Within optB88-vdW, the (001) surface plane of SrBiAs in Cmcm, orthorhombic (8.7 Å slab) (remark: doubtful: the cells may differ in a second way, such as a distortion that only some of them made, so their differences needn't come from the stated change) is found to have a density of electronic states g(E) within roughly 0.2 eV on either side of the Fermi level of 0.413 states/eV per atom.
Within DFT (r2SCAN), a (010) film of Hf₂S₃ (about 11 Å thick, with selenium in place of the outermost sulfur) is found to have a density of electronic states g(E) within roughly 0.2 eV on either side of the Fermi level of 0.358 states/eV per atom.
Within DFT (r2SCAN), the (110) surface of Ni4AgAl5 in P4/mmm (4.1 Å film) (remark: doubtful) is found to have a density of electronic states g(E) within roughly 0.2 eV on either side of the Fermi level of 0.513 states/eV per atom.
Within MS0, the (010) surface plane of Ca₂PdAu in P2₁/m, monoclinic (8.9 Å slab) is found to have a density of electronic states g(E) within roughly 0.2 eV on either side of the Fermi level of 0.462 states/eV per atom.
A (110) film of CaHg (~10 Å thick) was studied in WC, where its density of electronic states g(E) within roughly 0.2 eV on either side of the Fermi level equals 0.752 states/eV per atom.
The (10-10) surface plane of HfCrP in P-62m, hexagonal (5.7 Å slab) was studied in DFT (PBEsol), where its density of electronic states g(E) within roughly 0.2 eV on either side of the Fermi level equals 0.830 states/eV per atom, its near-E_F spin polarization equals -10.23 % and its largest atomic spin magnetic moment equals 1.730 Bohr magnetons.
Within optB86b-vdW, the (001) surface plane of TiCoAl in Cmcm, orthorhombic (6.0 Å slab) is found to have a density of electronic states g(E) within roughly 0.2 eV on either side of the Fermi level of 0.913 states/eV per atom.
Within OFR2, the (110) surface plane of Y₂AuZn in Fm-3m, cubic (10.0 Å slab) is found to have a density of electronic states g(E) within roughly 0.2 eV on either side of the Fermi level of 0.724 states/eV per atom.